First-principles data

formula & space group & case & theory & calculated bandgap energy [eV] & experiment \\
\hline
yuanjiangite (AuSn) & - & (0001) biaxial strain, ε = -2% & PBEsol & 0.00 & unstrained AuSn (B8_1, P63/mmc): band gap = 0 eV (a metal, no gap) \\
Fr$_{2}$KInCl$_{6}$ & Fm-3m & - & r²SCAN & 4.26 & - \\
CuAlTiSe$_{4}$ & I-4 & - & CAM-B3LYP & 4.74 & - \\
Pb2GeO4 & I4/mmm & on the lattice of Ca2GeO4 & DD-RSH-CAM & 3.10 & - \\
double perovskite Ba$_{2}$YSbO$_{6}$ & - & applied [110]–[001] shear of +6.75% & HSE06 & 5.68 & - \\
rhombohedral Lu$_{6}$MoO$_{12}$ & R-3 & -3% uniaxial deformation along [0001] & PBEsol & 1.85 & - \\
B$_{5}$AlN$_{4}$P$_{2}$ & R3 & - & r2SCANh & 3.33 & - \\
RbKMg$_{2}$BiSb & Aem2 & - & r²SCAN & 1.35 & - \\
Ir$_{4}$SiGe & Pmn2$_{1}$ & applied [100]–[001] shear of +3.6% & r2SCAN+SOC & 0.00 & - \\
CaNi$_{2}$Pd$_{2}$Ga$_{6}$ & Amm2 & - & BLYP & 0.00 & - \\
CsY$_{5}$S$_{8}$ & C2/m & (001) biaxial strain, ε = -1.2% & HSE06 & 3.06 & - \\
MgHg2Se3 & Cc & - & HSE06 & 1.05 & - \\
Cu7Sn3 & C2/m & -1.5% uniaxial strain along [001] & HSE06 & 0.00 & - \\
A15 Ta$_{3}$Sn & - & +3% uniaxial deformation along [111] & LAK & 0.00 & unstrained Ta3Sn (A15, Pm-3n): band gap = 0 eV (a metal, no gap) \\
Hf$_{4}$N$_{3}$ & C2/m & - & HSE06 & 0.00 & - \\
C2N2 & Pbca & +2% biaxial strain in the (001) plane & GW (G0W0@r2SCAN) & 9.19 & - \\
CBrN & Pmmn & +1.6% biaxial strain in the (010) plane, other dimensions held & HSE06+D3 & 6.48 & - \\
Pb2CdSnS4 & Pmm2 & - & TASK & 0.24 & - \\
NaTaI6 & C2/m & +1% biaxial strain in the (010) plane & HSE06+D3 & 1.77 & - \\
Sb4S3 & R-3m & - & HSE06+D3(BJ) & 0.00 & - \\
MgZn$_{2}$Cl$_{6}$ & C2/m & under biaxial strain of -2.25% in the (001) plane, other dimensions fixed & PBE0 & 6.76 & - \\
hafnia & Pbcn & - & GLLB-SC & 7.94 & HfO2 (phase not stated): band gap = 5.6 eV \\
Zn$_{3}$STe$_{2}$ & P3m1 & - & r²SCAN & 0.76 & - \\
Pt$_{5}$Zn$_{3}$ & Pbam & lattice parameters set to Pt$_{5}$Al$_{3}$ values & HSE06 & 0.00 & - \\